First-principles data

[ωB97M-V//r2SCAN+rVV10] Si0.5Ge0.5(100)-(2×1), with one H on each dimer atom, reaction Si-H* + Si2H6 → Si-SiH2(SiH3)* + H2, 1.22 nm² cell (remark: r2SCAN+rVV10 missed its lab check on barriers; one random arrangement of the alloy; other bonds change too): Ea from the adsorbed state = 2.55 eV, ETS − E(separated reactants) = 2.05 eV
[HSE06-D3(BJ)//r2SCAN+rVV10] Si(100)-(2×1):H with one H per dimer atom, etch step (*Si)2(*SiH)SiF + HF(g) + H2O(g) → (*Si)2SiF2 + *SiH2 + H2O(g) (HF breaking the Si-Si dimer bond, with H2O as the proton's relay; doped with As; As in place of a subsurface Si, two bonds from the site), 1.18 nm² cell (remark: r2SCAN+rVV10 missed its lab check on barriers; a higher saddle may lie on the way; a state is metallic, and so sensitive to the k-mesh; for very heavy doping, and the dopant's effect is uncertain by about 0.1 eV; its electronic state is in doubt; the saddle covers only part of the step): energy barrier from the adsorbed reactants to the transition state = 1.12 eV, relative TS energy (separated reactants = 0) = 0.38 eV, Ea,rev (from adsorbed products) = 1.82 eV